Simulation summary

| Formula | Symmetry | System | Theory | Result |
|---|---|---|---|---|
| ZnTi2N | C2/m | - | HSE06 hybrid DFT | volume 12.9 Å³/atom |
| WZrTaSi6 | Fmm2 | - | PET-MAD-S 1.6 (machine-learned potential) | lowest optical phonon at the zone centre (negative if imaginary) 124.2 cm⁻¹ |
| CoRhMo2 | Pmmm | [001] axis strained uniaxially by +2.4% | HSE06 hybrid DFT | volume 13.6 Å³/atom |
| Al2Mo3Ru3 | R32 | - | PET-OMAD-S (machine-learned potential) | bulk modulus 233 GPa |